DFT results

IrIn<sub>3</sub> (Pnma) was studied in r2SCAN+D3(BJ)-ATM, where its volume equals 20.7 Å³/atom.
A V<sub>S</sub><sup>×</sup> center (site 1 of 7) in Hf<sub>3</sub>ZrS<sub>7</sub>Se (Pm) (supercell size: 24 atoms) was studied in HSE06+D3(BJ) (remark: doubtful), where its calculated widest gap near the Fermi level equals 1.136 eV and its net spin moment of the cell equals 0.000 μB.
A neutral H interstitial in Y3GeTe2 (P-3m1) (24-atom cell, from the pure elements) was studied in WC (remark: doubtful: it includes the strain energy of another functional's geometry), where its formation energy equals -0.02 eV.
Br substituting for S (next to 4 Ba and 2 La) in Ba5La3S8 (R-3m) (1 in 16) was studied in r2SCAN+D3(BJ)-ATM, where its density of states within about 0.4 eV of the Fermi level equals 0.390 states/eV per atom.
Within DFT-HSE06, a (010)-oriented surface of RuCo<sub>2</sub>Ni<sub>2</sub>Al<sub>5</sub> (Amm2) (thickness t = 6.0 Å) (remark: doubtful) is found to have a work function of 4.71 eV.
BaSrOsRhO6 (R3) was studied in OFR2, where its magnetic moment equals 0.29 μB/atom.
Within DFT-PBEsol, MnHgTe<sub>2</sub> (R-3m) is found to have a density of states within about 0.2 eV of the Fermi level of 0.468 states/eV per atom, a mean Fermi velocity of 5.125 10⁵ m/s, a spin polarisation near the Fermi level of 10.12 %, a shear modulus (Hill average) of 13.25 GPa, a Young's modulus (Hill average) of 35.52 GPa and an elastic constant C11 of 63.28 GPa.
A sheet of BiSbTe3 (R3m) (1 layer) was studied in PBEsol+D3, where its calculated band gap equals 0.69 eV.
Ba2SrPd (Immm) was studied in DFT-r2SCAN, where its volume equals 48.9 Å³/atom.
A (11-20)-oriented surface of CuInSn (R-3m) (thickness t = 8.9 Å) was studied in MS0, where its density of states within about 0.2 eV of the Fermi level equals 0.328 states/eV per atom.
The (001) surface of MnPt2Cu6 (C2/m) (11.1 Å film) was studied in DFT-HSE06 (remark: not the ground state), where its density of states within about 0.2 eV of the Fermi level equals 0.219 states/eV per atom, its spin polarisation near the Fermi level equals -3.78 % and its largest spin moment on one atom equals 4.263 μB.
WPt<sub>5</sub> (R32) was studied in DFT-r2SCAN, where its volume equals 15.2 Å³/atom.